DFT results

La2YScO6 in P21/c by r2SCAN → bulk modulus 154 GPa
orthorhombic potassium neodymium copper sulfide (KNd2CuS4) in Cmcm by r2SCAN → bulk modulus 52 GPa
K2TaMo5Te6 in Pm by r2SCAN → bulk modulus 29 GPa
tetragonal intermetallic Co3CuGa4 in P4/mmm by r²SCAN+rVV10 → bulk modulus 172 GPa
CsIn2Te4 in C2/m by r²SCAN+rVV10 → bulk modulus 17 GPa
orthorhombic scandium indium oxide (Sc3InO6) in Pcca by r2SCAN → bulk modulus 179 GPa
Tl2S in P63/mmc by r2SCAN → bulk modulus 15 GPa
orthorhombic intermetallic SrUPt2 in Pmmn by r2SCAN → bulk modulus 69 GPa
cubic Mg27Te16Se7S4 in F-43m by r²SCAN+rVV10 → bulk modulus 58 GPa
CuCo5Te8 in F-43m by r2SCAN → bulk modulus 73 GPa
cubic intermetallic ThCu4Au in F-43m by r2SCAN → bulk modulus 137 GPa
monoclinic RbZn4SbTe3O16 in P2/m by PBEsol → bulk modulus 90 GPa
Ba2HfZrO6 in Fm-3m by r2SCAN → bulk modulus 167 GPa
orthorhombic intermetallic ErScNi in Pmc2_1 by r2SCAN → bulk modulus 72 GPa
orthorhombic scandium titanium silicide (Sc2Ti3Si4) in Pnma by LDA → bulk modulus 138 GPa
NiAl2Se in R-3m by r2SCAN → bulk modulus 47 GPa
orthorhombic hafnium iron arsenide (HfFeAs) in Pnma by r2SCAN → bulk modulus 146 GPa
trigonal MnPdTeO6 in P312 by r²SCAN+U → bulk modulus 148 GPa
tetragonal LiCu2B3S6 in I-42d by r²SCAN+rVV10 → bulk modulus 110 GPa
Th7ZrN8H8 in F-43m by r2SCAN → bulk modulus 154 GPa
hexagonal cobalt hafnium silicide (Co2HfSi) in P6_3/mmc by r2SCAN → bulk modulus 183 GPa
rhombohedral lithium magnesium tantalum oxide (Li4Mg9Ta2O16) in R-3m by r2SCAN → bulk modulus 124 GPa
tetragonal sodium strontium palladium silicide (NaSrPd4Si4) in P4mm by r2SCAN → bulk modulus 100 GPa
PbMgMo3O12 in P21/c by r2SCAN → bulk modulus 22 GPa
PtSiS in Pca21 by PBEsol → bulk modulus 165 GPa
monoclinic Co2GeAs3 in P2_1 by r2SCAN → bulk modulus 134 GPa
hexagonal ordered Zr0.5Ti0.5Te in P-6m2 by r²SCAN+rVV10 → bulk modulus 100 GPa
Sc4NbGe3 in I4/mcm by LDA → bulk modulus 113 GPa
orthorhombic niobium oxide (Nb14O17) in Cmmm by r2SCAN → bulk modulus 216 GPa
Ca6Y2O9 in P-31m by r2SCAN → bulk modulus 108 GPa
monoclinic intermetallic ThCoGa in C2/m by r2SCAN → bulk modulus 104 GPa
monoclinic intermetallic Hf12Re5Os4Au5 in C2/m by r2SCAN → bulk modulus 198 GPa